Simulation summary

crystal, symmetry, case, functional, remark, result
interstitially incorporated O2 molecule in underdense amorphous InGaZnO4 (density 5.53 g cm⁻³), -, "total charge 0, triplet O2 configuration, both O atoms without bonds to metal atoms", DFT (r2SCAN), a learned potential made the glass, "bond length d(O-O) 1.212 Å; highest defect-mode frequency in the harmonic, fixed-host approximation 1527 cm⁻¹; average Bader effective charge of the O in question -0.05 e"
α-PbO2-type TiO2 with 4 Si for Ti in 8 formula units, -, "one quasi-random cell, stress-free", HSE06 on r²SCAN+rVV10 geometries, the same calculation in r2SCAN+rVV10 missed its lab check; these methods wrongly put other TiO2 phases below rutile; the α-PbO2-type cell's phonons weren't tested, relative energy (rutile = 0) 24.1 meV per formula unit
product complex of the gas-phase protolysis Co(tmeda)Cl2 + HI → Co(tmeda)ClI + HCl, -, quartet; tmeda: tetramethylethylenediamine, r²SCAN-D4//ωB97X-D3(BJ), not checked against measurements, "H_rel (298 K, separated reactants as zero) -48.7 kJ mol⁻¹"
diamond cubic Si, Fd-3m, "B on Si's site next to Pt on Si's site, charge +1, atom: Si with 1 Pt at 2.38 Å and 3 Si at 2.38 to 2.39 Å, 2.4 Å from the defect", r²SCAN ΔSCF, "such values missed their lab check; one k-point can split like atoms by about 0.3 eV; the frozen core may make Si's shifts 10 to 20% too large; less sure, as charge may have moved towards the hole", Si 2p XPS chemical shift relative to the defect-free host 0.62 eV; final-state contribution to the Si 2p core-level shift relative to the perfect crystal -0.15 eV
the reaction CH2CO* → CH2C* + O* on Cu(111), -, -, harmonic transition-state theory on RPBE//rev-vdW-DF2, -, base-10 logarithm of the per-site reverse rate constant in s⁻¹ at 300 °C and unit coverages 6.5; log₁₀ of the surface reaction probability per collision from the gas phase at 300 °C -20.5
the reaction Ti(CH3CH(CH2)CH3)(CH3)Cl2* + H* → Ti(CH3)Cl2* + CH3CH(CH3)CH3* on Al-terminated γ-TiAl(110), -, -, rev-vdW-DF2, this method puts whole depositions too far uphill, ΔEr (each adsorbed species calculated separately) 0.08 eV
ZnEt2 adsorbed on bare wurtzite ZnO(10-10), -, 0.54 intact molecules per nm², HSE06-D3//r²SCAN+rVV10, "not checked against measurements; at best metastable, as a reacted form is lower in r2SCAN+rVV10", E_ads (negative for stable adsorption) -1.77 eV
dissociation of an isolated BClBr2 molecule into BBr2 and Cl⁻ upon capture of a free electron, -, -, PBE0-D3(BJ)//ωB97X-D3(BJ), not checked against measurements, thermochemical reaction threshold ΔE(0 K) 1.45 eV
amorphous indium-gallium oxide (1:5 In:Ga), -, "O atom (bonded to 2 In and 2 Ga; 3.58 Å from the defect) at an O vacancy holding two H (charge +2; as one H on metal and a hydroxyl; the missing O was bonded to 1 In and 3 Ga; nearest metals Ga at 1.9 Å, Ga at 2.2 Å, Ga at 2.3 Å, In at 2.5 Å and Ga at 3.6 Å)", HSE06 on r²SCAN geometries, such values missed their lab check; a learned potential made the glass, ¹⁷O quadrupole coupling C_Q (eQV_zz/h) -2.79 MHz
Hf in place of Ti at the 180° domain wall on (100) in tetragonal PbTiO3, -, "with a and b clamped to SrTiO3, charge 0, defect at (0.5, 0.5, 0.5) of the non-polar parent's cell, one defect per 65 Å² of wall, wall moving held flat", r²SCAN on r²SCAN+rVV10 geometries, not checked against measurements, "easier-direction activation barrier for a domain-wall step across the defect 0.219 eV; Eb (wall step through the defect, harder direction) 0.219 eV; largest overall uphill energy for the domain wall to get past the defect, easier of the two directions 0.414 eV; largest overall uphill energy for the domain wall to get past the defect, harder of the two directions 0.414 eV; domain-wall motion barrier without the defect, for the same wall area 0.331 eV"
"2D NbOCl2 (monolayer, NbOI2 prototype)", -, "+1% in-plane biaxial strain, relaxed starting from a polar phase", DFT-LDA, not checked against measurements, valence band maximum with respect to the top-surface vacuum level -6.118 eV; CBM energy referenced to the top-surface vacuum level -5.390 eV
Zr3Al, Pm-3m, interstitial O, RPBE + defect scattering theory, not checked against measurements, dρ_0/dc (c → 0) 28.7 μΩ cm per at.%
scandium monosilicide, No. 63, silicon self-interstitial (Si_i), DFT (r2SCAN), this method missed its lab check on diffusion in compounds; a lower path may exist, "migration barrier along b 1.80 eV; activation energy Q for diffusion ∥ b, defect formation energy plus migration barrier, stoichiometric compound at 300 °C 5.14 eV"
"TiO2:Al (rutile, 2 Al_Ti + 1 V_O in 16 f.u.)", -, "most stable of the arrangements considered, (101) epilayer, -1% equibiaxial strain, symmetry P1, directions of the ideal rutile lattice, one domain at 0 K, strain held constant", r²SCAN+rVV10 with PBEsol's Born charges and ε∞, "this method missed its lab check; the rutile cell can't hold a distortion that may lower it; for one orientation of the dopants; the cell is polar, so this may be a frozen ferroelectric's response; r2SCAN+rVV10 missed a lab check of how strain shifts anatase's soft mode; undoped rutile TiO2 comes out much too soft", induced polarization along the film normal at E = 1 MV/cm (softer bias polarity) 16.30 μC/cm2; energy density ∫E dP on charging to 1 MV/cm in the softer of the two out-of-plane directions 6.48 J/cm³
adsorbed CH3F on Al-terminated RuAl(100), -, -, rev-vdW-DF2, this method missed its lab check, "adsorption energy (negative values indicate binding) -0.30 eV; ΔE_form with CH4, HF and H2 gases as the energy reference 0.81 eV"
bare GaN(10-10), -, "Cl atom (in ClH2Si; bonded to Si, and to Ga of the surface) of reacted SiH2Cl2 (split into ClH2Si (on Ga and N) and Cl (on Ga)), coverage 1.01 per nm²", r²SCAN on r²SCAN+rVV10 geometries, other products may be lower, "ground-state q_Bader(Cl) -0.71 e; final-state partial charge on Cl from Bader analysis, including the charge of the core hole 0.00 e; change in adsorbate Bader electron population from the ground state to the core-hole state (overestimates electron transfer) 0.22"
Ti, P63/mmc, "interstitial B, under 1 bar each of B2H6 and H2, if no compound forms", DFT (r2SCAN), "this method missed its lab check on heats of solution; beyond the dilute limit, so only a formal value", log₁₀ solubility of B (B/host atomic ratio) at 100 °C 11.7; log₁₀ solubility of B (B/host atomic ratio) at 400 °C 8.8; log₁₀ solubility of B (B/host atomic ratio) at 800 °C 7.6
clean (0001) surface of cobalt, -, "surface Co atom (bonded to 9 Co, and to O of the adsorbate; 0.1 Å above the adsorbate-free surface's top heavy atom; one of 2 alike) beside intact adsorbed acetic acid, adsorption density 1.19 nm⁻²", PBEsol ΔSCF on r²SCAN+rVV10 geometries, "its calibration, in a metal, may not carry over; about the mean of a spin-split line", cobalt 2p3/2 electron binding energy below the Fermi level after calibration against a single experimental peak 778.11 eV
gaseous SrI2, -, name: strontium diiodide, CCSD(T)//ωB97X-D3(BJ), not checked against measurements, vertical ionisation energy (VIE) 9.08 eV; adiabatic ionization potential with rearrangement of the cation 8.27 eV; adiabatic EA 1.32 eV
the reaction CH3CO* → CH3C* + O* on Ir(211), -, -, optB88-vdW//rev-vdW-DF2, the same calculation in rev-vdW-DF2 missed its lab check, activation energy from the adsorbed reactant 1.28 eV
"amorphous multicomponent oxide with In, Ga and Zn cations in a mole ratio of 1:3:6", -, "Zn atom (neighbours O at 1.95, 1.97, 2.03 and 2.12 Å; H at 2.11 Å; nearest metal Zn at 2.91 Å; 2.11 Å from the defect) at interstitial H (charge 0; as H on metal; nearest metals Zn at 1.8 Å, Zn at 1.8 Å, Zn at 2.1 Å, Zn at 2.4 Å and Ga at 3.0 Å)", LAK on r²SCAN geometries, a learned potential made the glass; the structure isn't a minimum in HSE06; the isotropic part lacks core polarization; this form is never the stable one in HSE06, isotropic value of the ⁶⁷Zn hyperfine A tensor -8.9 MHz; smallest-magnitude principal component of the zinc-67 hyperfine interaction -5.9 MHz; intermediate-magnitude ⁶⁷Zn A-tensor principal component -9.4 MHz; zinc-67 principal hyperfine parameter A of largest magnitude -11.3 MHz
[Ca(C2H6O7P2)(H2O)5](aq), -, "capped trigonal prismatic, singlet, ligand bound by 2 phosphoryl O, protonated at alcohol O and phosphoryl O ×2; ligand, in any protonation state: 1-hydroxyethane-1,1-diphosphonate", ωB97M-V/SMD//B3LYP-D4 with no outer waters, -, lowest Wiberg bond order from Ca to the ligand's phosphoryl O 0.07; highest Wiberg bond order from Ca to the ligand's phosphoryl O 0.08; WBI_min(Ca–OH2) 0.05; largest Wiberg index between calcium and any aqua ligand 0.06
gaseous WHF, -, name: fluorohydridotungsten, CCSD(T)//ωB97X-D3(BJ), not checked against measurements; a ground state's spin is unsure, adiabatic EA 1.25 eV; anion VDE 1.36 eV
La4Si4I3, No. 12, "crystal structure from r²SCAN, cell edges b, c, a in order of increasing length", HSE06 + Boltzmann transport with a constant mean free path, "the same calculation in r2SCAN missed its lab check; without dispersion, so weakly bound layers or chains may lie too far apart; may not be converged; so anisotropic that a polycrystal's value can lie far from the mean; numerically unsure, as it hardly conducts in one direction", "ordinary Hall coefficient R0 in the weak-field limit at 295 K, averaged over directions (negative for electron-like carriers) -1.58 ×10⁻¹⁰ m³/C"